First-principles data

Within r²SCAN+rVV10 with HSE06 band edges, a monoclinic In2Ge2O7 (010)/tetragonal CuAlS2 (101) junction is found to have a valence offset (film less substrate) of -2.24 eV and a conduction offset (film less substrate) of -1.50 eV. F-43m BeTe(110) on I-42d CdSiAs2(110), fit 3 was studied in r²SCAN+rVV10 with dielectric-dependent hybrid r²SCAN band edges (remark: this method missed its lab check), where its valence offset (film less substrate) equals -0.26 eV and its conduction offset (film less substrate) equals 0.92 eV. Within r²SCAN+rVV10 with HSE06 band edges, a trigonal BaZnO2 (10-10)/rhombohedral KHoS2 (0001) junction (remark: 4f levels left out) is found to have a valence offset (film less substrate) of -0.66 eV and a conduction offset (film less substrate) of 0.14 eV. a monoclinic Ga2O3 (100)/cubic MgO (100) junction was studied in r²SCAN+rVV10 with dielectric-dependent hybrid r²SCAN band edges (remark: this method missed its lab check), where its valence offset (film less substrate) equals -0.13 eV and its conduction offset (film less substrate) equals -3.42 eV. a cubic GaAs (110)/tetragonal ZnGeAs2 (110) junction was studied in r²SCAN+rVV10 with HSE06 band edges (remark: not checked against measurements), where its valence offset (film less substrate) equals -0.09 eV and its conduction offset (film less substrate) equals 0.20 eV. F-43m BP(111)A on F-43m GaN(111)B, fit 4 was studied in r²SCAN+rVV10 with HSE06 band edges (remark: not checked against measurements), where its valence offset (film less substrate) equals 1.96 eV and its conduction offset (film less substrate) equals 0.90 eV. a rhombohedral LaSb5O12 (10-14)/tetragonal InGaAs2 (100) [zincblende (110)] junction was studied in r²SCAN+rVV10 with HSE06 band edges, where its valence offset (film less substrate) equals -2.62 eV and its conduction offset (film less substrate) equals 1.53 eV. a hexagonal InGaO3 (0001)/TiO2 (110) (P42/mnm) junction was studied in r²SCAN+rVV10 with HSE06 band edges, where its valence offset (film less substrate) equals -0.38 eV and its conduction offset (film less substrate) equals -0.45 eV. a tetragonal Ba2PbO4 (001)/rhombohedral KNdTe2 (10-14) junction was studied in r²SCAN+rVV10 with HSE06 band edges (remark: 4f levels left out), where its valence offset (film less substrate) equals -2.77 eV and its conduction offset (film less substrate) equals -1.95 eV. Within r²SCAN+rVV10 with HSE06 band edges, a tetragonal HgCdTe2 (001) [zincblende (100)]/trigonal Te (10-10) junction is found to have a valence offset (film less substrate) of -0.13 eV and a conduction offset (film less substrate) of -0.11 eV. a tetragonal MgSiAs2 (110)/tetragonal CuGaSe2 (110) junction was studied in r²SCAN+rVV10 (remark: this method missed its lab check), where its valence offset (film less substrate) equals -0.52 eV and its conduction offset (film less substrate) equals 0.36 eV. Within r²SCAN+rVV10 with HSE06 band edges, a tetragonal CuAlSe2 (110)/tetragonal AlGaAs2 (112) [zincblende (110)] junction, fit 3 (remark: not checked against measurements) is found to have a valence offset (film less substrate) of -0.47 eV and a conduction offset (film less substrate) of 0.09 eV. an orthorhombic Al4CO4 (110)/trigonal La2O2S (0001) junction was studied in r²SCAN+rVV10 with HSE06 band edges, where its valence offset (film less substrate) equals -0.49 eV and its conduction offset (film less substrate) equals 0.63 eV. Within r²SCAN+rVV10 with HSE06 band edges, an orthorhombic Ca2Sn (100)/orthorhombic Sr2Si (100) junction is found to have a valence offset (film less substrate) of 0.64 eV and a conduction offset (film less substrate) of 0.22 eV. a tetragonal InGaSb2 (112) [zincblende (110)]/tetragonal CdZnTe2 (112) [zincblende (110)] junction, fit 2 was studied in r²SCAN+rVV10 with dielectric-dependent hybrid r²SCAN band edges (remark: not checked against measurements), where its valence offset (film less substrate) equals 0.93 eV and its conduction offset (film less substrate) equals -0.83 eV. a tetragonal ZnGeP2 (100)/orthorhombic CaMnO3 (010) junction was studied in r²SCAN+rVV10 with HSE06 band edges, where its valence offset (film less substrate) equals 1.62 eV and its conduction offset (film less substrate) equals 1.58 eV. a cubic YNiSb (100)/cubic Ge (100) junction was studied in r²SCAN+rVV10 with HSE06 band edges, where its valence offset (film less substrate) equals -0.14 eV and its conduction offset (film less substrate) equals -0.41 eV. a cubic ZnGa2O4 (110)/orthorhombic BaZnF4 (010) junction was studied in r²SCAN+rVV10 with HSE06 band edges, where its valence offset (film less substrate) equals 1.73 eV and its conduction offset (film less substrate) equals -1.02 eV. Within r²SCAN+rVV10 with HSE06 band edges, R-3 NaBiO3(0001) on F-43m AlAs(110) is found to have a valence offset (film less substrate) of -2.19 eV and a conduction offset (film less substrate) of -1.54 eV. Within r²SCAN+rVV10 with HSE06 band edges, a cubic GaN (110)/cubic CdTe (110) junction is found to have a valence offset (film less substrate) of -1.07 eV and a conduction offset (film less substrate) of 0.65 eV. a cubic AlAs (100)/orthorhombic In4Se3 (010) junction was studied in r²SCAN+rVV10 with HSE06 band edges, where its valence offset (film less substrate) equals -1.44 eV and its conduction offset (film less substrate) equals -0.08 eV. a cubic SrTiO3 (110)/rhombohedral GaGeTe (0001) junction was studied in r²SCAN+rVV10 with HSE06 band edges, where its valence offset (film less substrate) equals -2.31 eV and its conduction offset (film less substrate) equals 0.22 eV. Within r²SCAN+rVV10 with HSE06 band edges, a tetragonal MgGeP2 (001)/orthorhombic Sr3As4 (110) junction is found to have a valence offset (film less substrate) of -0.50 eV and a conduction offset (film less substrate) of 0.46 eV. Within r²SCAN+rVV10 with HSE06 band edges, a monoclinic BiO2 (111)/cubic Si (111) junction is found to have a valence offset (film less substrate) of -1.93 eV and a conduction offset (film less substrate) of -0.74 eV. Pcca BiGaO3(001) on Fd-3m Si(110) was studied in r²SCAN+rVV10 with HSE06 band edges, where its valence offset (film less substrate) equals -1.80 eV and its conduction offset (film less substrate) equals 0.02 eV. Within HSE06, a tetragonal InGaAs2 (100) [zincblende (110)]/tetragonal AlInP2 (100) [zincblende (110)] junction, fit 2 (remark: not checked against measurements) is found to have a valence offset (film less substrate) of 0.79 eV and a conduction offset (film less substrate) of -0.80 eV. an orthorhombic SrCaSn (001)/orthorhombic FeAs2 (010) junction was studied in r²SCAN+rVV10 with HSE06 band edges, where its valence offset (film less substrate) equals 0.63 eV and its conduction offset (film less substrate) equals -0.08 eV. an orthorhombic Sc2Se3 (001)/orthorhombic MoO3 (100) junction was studied in r²SCAN+rVV10 with HSE06 band edges, where its valence offset (film less substrate) equals 2.97 eV and its conduction offset (film less substrate) equals 1.02 eV. P-4m2 InGaAs2(100) [zincblende (110)] on I-42d ZnSnAs2(110) was studied in r²SCAN+rVV10 (remark: not checked against measurements), where its valence offset (film less substrate) equals -0.03 eV and its conduction offset (film less substrate) equals -0.07 eV. Within r²SCAN+rVV10 with HSE06 band edges, Fm-3m BaO(100) on R-3m NaLuS2(10-14) is found to have a valence offset (film less substrate) of -1.46 eV and a conduction offset (film less substrate) of -1.49 eV. F-43m AlAs(110) on I-42d ZnSiAs2(110), fit 3 was studied in r²SCAN+rVV10 with dielectric-dependent hybrid r²SCAN band edges (remark: this method missed its lab check), where its valence offset (film less substrate) equals -0.41 eV and its conduction offset (film less substrate) equals 0.05 eV. a cubic Si (110)/tetragonal AlGaAs2 (112) [zincblende (110)] junction, fit 3 was studied in r²SCAN+rVV10 (remark: not checked against measurements), where its valence offset (film less substrate) equals 0.04 eV and its conduction offset (film less substrate) equals -0.59 eV.